Calculated properties

Calculations on the Na2MgSnSe4 (100) surface (space group I-4) (6.9 Å thick film) with hybrid DFT (HSE06) yield a calculated E_gap of 2.74 eV. Calculations on the (001) surface of Nb6Mo5Mn (space group Immm) (6.7 Å film) with DFT (r2SCAN) yield a calculated E_gap of 0.00 eV. With hybrid DFT (HSE06), we obtain for the (100) surface of Si2CGe (space group Fmm2) (12.2 Å film) a calculated E_gap of 1.34 eV. With DFT (PBEsol), we obtain for the Rh5CoAl4 (110) surface (space group P4/mmm) (6.3 Å thick film) a calculated E_gap of 0.00 eV. With HSE03, we obtain for a (10-10) film of Fe3Sn (about 9 Å thick, with Ge for the outermost Sn) a calculated E_gap of 0.00 eV. With DFT (r2SCAN), we obtain for the Li2YO6I (11-20) surface (space group R-3) (10.3 Å thick film) a calculated E_gap of 1.82 eV. Calculations on the ScAuAgGa (110) surface (space group F-43m) (9.2 Å thick film) with hybrid DFT (HSE06) yield a calculated E_gap of 0.00 eV. Calculations on an isolated sheet of BiIn2SbTe6 (space group Pm) (1-layer slab) with PBEsol+D3 yield a calculated E_gap of 0.33 eV.